Computed values

compound, symmetry, case, theory, total energy per atom referenced to zero strain [meV per atom], ⟨σ_∥⟩ (tension positive) [GPa]
zinc-blende InAs, F-43m, -2% biaxial strain in the (001) plane, PBE+D3(BJ), 5.101, -1.477